Simulation summary

Within LDA, Au4Pt4Rh (I4/mmm) is found to have a density of electronic states g(E) within roughly 0.4 eV on either side of the Fermi level of 1.180 states/eV per atom. Within LDA, V3Ti3C2N4 (P3m1) is found to have a density of electronic states g(E) within roughly 0.4 eV on either side of the Fermi level of 0.479 states/eV per atom. Within rSCAN, Mo3Ta4 (P6/mmm) is found to have a density of electronic states g(E) within roughly 0.4 eV on either side of the Fermi level of 0.780 states/eV per atom. Ba2CaSi6 (R-3) was studied in PBEsol, where its density of electronic states g(E) within roughly 0.4 eV on either side of the Fermi level equals 0.278 states/eV per atom, its isotropic shear modulus μ (Hill approximation) equals 37.74 GPa, its E_VRH equals 93.42 GPa, its highest Gamma-point phonon wavenumber of the calculated cell equals 418.4 cm-1, its enthalpy of mixing ΔH_mix from the P-3m1 end members BaSi2 and CaSi2 equals 14.14 meV per atom and its VRH Poisson's ratio equals 0.238. Within r²SCAN, SnRh (P2_13) is found to have a density of electronic states g(E) within roughly 0.4 eV on either side of the Fermi level of 0.354 states/eV per atom. Within HSE06, NiCo7Ti4 (P2/m) (at a pressure of 20 GPa) is found to have a density of electronic states g(E) within roughly 0.4 eV on either side of the Fermi level of 0.832 states/eV per atom. TiMo3S2Se6 (P3m1) was studied in HSE06+D3(BJ), where its density of electronic states g(E) within roughly 0.4 eV on either side of the Fermi level equals 0.072 states/eV per atom. Within PBEsol, Mn2BaSb2O (P4/mmm) (at the lattice parameters of BaMn2As2O) is found to have a density of electronic states g(E) within roughly 0.4 eV on either side of the Fermi level of 0.690 states/eV per atom, a highest Gamma-point phonon wavenumber of the calculated cell of 332.4 cm-1 and a largest atomic spin magnetic moment of 2.728 μB. Within optB88-vdW, Au4Sc (C2/m) is found to have a density of electronic states g(E) within roughly 0.4 eV on either side of the Fermi level of 0.272 states/eV per atom. AuWHf2 (Cmmm) was studied in WC, where its density of electronic states g(E) within roughly 0.4 eV on either side of the Fermi level equals 0.772 states/eV per atom. Within BEEF-vdW, Ca3Pd6Sn2Pb (C2/m) is found to have a density of electronic states g(E) within roughly 0.4 eV on either side of the Fermi level of 0.475 states/eV per atom. MnRu2Al (R-3m) was studied in PBEsol, where its density of electronic states g(E) within roughly 0.4 eV on either side of the Fermi level equals 0.446 states/eV per atom and its largest atomic spin magnetic moment equals 2.460 μB. Within optB88-vdW, CoFeSc3Mg (I4/mmm) is found to have a density of electronic states g(E) within roughly 0.4 eV on either side of the Fermi level of 0.666 states/eV per atom. ordered WSi0.25Ge1.75 (Imm2) was studied in vdW-DF3-opt1, where its density of electronic states g(E) within roughly 0.4 eV on either side of the Fermi level equals 0.258 states/eV per atom and its enthalpy of mixing ΔH_mix from the I4/mmm end members WSi2 and WGe2 equals 7.932 meV per atom. ordered ReS1.25Se0.75 (P3m1) (at the lattice parameters of W4S5Se3) was studied in HSE06+D3(BJ), where its density of electronic states g(E) within roughly 0.4 eV on either side of the Fermi level equals 0.479 states/eV per atom, its spin polarisation of the electronic states near the Fermi level equals 38.39 % and its largest atomic spin magnetic moment equals 0.804 μB. NbZrN2 (P4/mmm) was studied in HSE12s, where its density of electronic states g(E) within roughly 0.4 eV on either side of the Fermi level equals 0.396 states/eV per atom.